Task: estimate the r2SCAN and r2SCAN+rVV10 result for AgAuAl2Te4 [I-4, No. 82].
Answer: static dielectric constant 11.5

Task: estimate the r2SCAN+rVV10 and r2SCAN result for ZnGa2Te2Se2 [C2, No. 5].
Answer: mean longitudinal polar phonon 27 meV

Q: What does r2SCAN give for NaBe4SbO7 [P63mc]?
A: The powder d is 0.23 pm/V, the largest d with pump and harmonic polarised alike is 0.42 pm/V and the Miller ratio is 0.024 pm/V.

Q: What does r2SCAN + spin-orbit coupling give for valence-band holes in Ba2InGaS5 [Cmc21, No. 36]?
A: The Seebeck coefficient at 300 K (doping 1e+18 per cm³) is 538 μV/K, the Seebeck coefficient at 300 K (doping 1e+19 per cm³) is 342 μV/K, the Seebeck coefficient at 300 K (doping 1e+20 per cm³) is 164 μV/K and the Seebeck coefficient at 300 K (doping 1e+21 per cm³) is 54 μV/K.